With binary-encounter-Bethe (BEB) theory on Hartree-Fock orbitals with an ωB97M-V threshold, we obtain for gaseous PbCl2 (name: lead dichloride) (remark: not checked against measurements; too low, as an outer core shell is left out) a peak electron-impact total ionization cross section (TICS) of 10.5 Å² and an E(σ_max) for electron-impact ionization of 62 eV.